[transition-state theory on optB88-vdW//r2SCAN+rVV10] TiN(111), with a full layer of O in the places of the next N, and H on one O in three, carrying the product of O-H* + Mo(NMe2)4 → O-Mo(NMe2)3* + HNMe2, H2 adsorbed, supercell area 0.93 nm², p_gas = 10 Pa (remark: not checked against measurements; the precursor's own reaction is doubtful): log10 of the equilibrium fractional coverage by the intact molecule, ignoring reactions (250 °C) = -7.3
[transition-state theory on rev-vdW-DF2//r2SCAN+rVV10] bare W(110) slab, TaCl5 adsorbed on a full inhibitor layer of aniline (bound by aniline → C6H6N* + ½ H2; 2.7 per nm²), less one molecule per cell,, supercell area 1.48 nm², p_gas = 10 Pa (remark: not checked against measurements; with estimated vibrations): log10 of the equilibrium fractional coverage by the intact molecule, ignoring reactions (400 °C) = 0.0
[transition-state theory on optB88-vdW//r2SCAN+rVV10] amorphous SiO2 with 4.1 OH per nm², Mo(CO)6 adsorbed on a full inhibitor layer of octylphosphonic acid (bound by OctPO3H2 + OH* → PC8H18O3* + H2O; 4.1 per nm²), less one molecule per cell,, 1.45 nm² cell, gas at 10 Pa (remark: not checked against measurements; one patch of a glass that a learned potential made; the reference layer relaxed to a lower form; the slab has a lower form; with estimated vibrations): log10 of the equilibrium fractional coverage by the intact molecule, ignoring reactions (250 °C) = -6.6
[transition-state theory on rev-vdW-DF2//r2SCAN+rVV10] bare Ru(0001) slab, tricarbonyl(trimethylenemethane)ruthenium adsorbed on a full inhibitor layer of 1,3-diisopropylimidazol-2-ylidene (bound by IiPr → C9H15N2* + ½ H2; 1.9 per nm²), less one molecule per cell,, supercell area 1.57 nm², p_gas = 10 Pa (remark: not checked against measurements; with estimated vibrations): log10 of the equilibrium fractional coverage by the intact molecule, ignoring reactions (250 °C) = 0.0
[transition-state theory on ωB97M-V//r2SCAN+rVV10] product state of O-H* + Ru(C₆H₆)(chd) → O-Ru(C₆H₆)(chd·H)* on a-Al₂O₃ at 7.2 OH nm⁻², H2 adsorbed, supercell area 1.11 nm², p_gas = 10 Pa (remark: not checked against measurements; one patch of a glass that a learned potential made; the slab has a lower form): log10 of the equilibrium fractional coverage by the intact molecule, ignoring reactions (250 °C) = -7.5
[transition-state theory on optB88-vdW//r2SCAN+rVV10] bare Cu(111) slab, tricarbonyl(trimethylenemethane)ruthenium adsorbed on a full inhibitor layer of isopropanol (bound by iPrOH → C3H7O* + ½ H2; 3.4 per nm²), less one molecule per cell,, supercell area 1.48 nm², p_gas = 10 Pa (remark: not checked against measurements; it binds more strongly between the inhibitors; rates may be too high at low temperature; the inhibitors move aside, over an unknown barrier; with estimated vibrations): log10 of the equilibrium fractional coverage by the intact molecule, ignoring reactions (250 °C) = -14.1
[transition-state theory on rev-vdW-DF2//r2SCAN+rVV10] amorphous HfO2 with 6.7 OH per nm², Hf(NO3)4 adsorbed on a full inhibitor layer of aniline (bound by aniline + OH* → C6H6N* + H2O; 4.2 per nm²), 1.19 nm² cell, gas at 10 Pa (remark: not checked against measurements; one patch of a glass that a learned potential made; with estimated vibrations): log10 of the equilibrium fractional coverage by the intact molecule, ignoring reactions (250 °C) = -10.4
[transition-state theory on r2SCAN+rVV10] Cu2O(100) with 5.6 bridging OH per nm² (a model of copper's native oxide), carrying the product of O-H* + Mo(MeCp)(CO)2(NO) → O-Mo(CO)2(NO)* + MeCpH, H2 adsorbed, supercell area 1.43 nm², p_gas = 10 Pa (remark: not checked against measurements): log10 of the equilibrium fractional coverage by the intact molecule, ignoring reactions (250 °C) = -10.1
[transition-state theory on rev-vdW-DF2//r2SCAN+rVV10] Mo(110) with a (2×1) overlayer of 0.5 ML O in threefold hollow sites, MoO2Cl2 adsorbed on a full inhibitor layer of aniline (bound by aniline → C6H6N* + ½ H2; 3.9 per nm²), supercell area 1.82 nm², p_gas = 10 Pa (remark: not checked against measurements; with estimated vibrations): log10 of the equilibrium fractional coverage by the intact molecule, ignoring reactions (400 °C) = -10.0
[transition-state theory on r2SCAN+rVV10] bare cubic TaN(100), distorted, H2 adsorbed on a full inhibitor layer of acetic acid (bound by AcOH → C2H3O2* + ½ H2; 5.2 per nm²), 1.54 nm² cell, gas at 10 Pa (remark: this method missed its lab check on layers' densities and losses; the ideal slab's distortion is peculiar to this cell): log10 of the equilibrium fractional coverage by the intact molecule, ignoring reactions (250 °C) = -8.8
[transition-state theory on optB88-vdW//r2SCAN+rVV10] hydroxylated monoclinic ZrO2(-111), with 4.5 bridging OH per nm², carrying the product of O-H* + MoCp2H2 → O-MoH2(C5H5)* + CpH, H2 adsorbed, supercell area 1.33 nm², p_gas = 10 Pa (remark: not checked against measurements): log10 of the equilibrium fractional coverage by the intact molecule, ignoring reactions (250 °C) = -8.0
[transition-state theory on rev-vdW-DF2//r2SCAN+rVV10] amorphous MoO3 with 4.1 OH per nm² (a model of molybdenum's native oxide), HfCl4 adsorbed on a full inhibitor layer of ethanol (bound by EtOH + OH* → C2H5O* + H2O; 3.4 per nm²), less one molecule per cell,, 1.46 nm² cell, gas at 10 Pa (remark: not checked against measurements; one patch of a glass that a learned potential made; with estimated vibrations): log10 of the equilibrium fractional coverage by the intact molecule, ignoring reactions (250 °C) = -0.8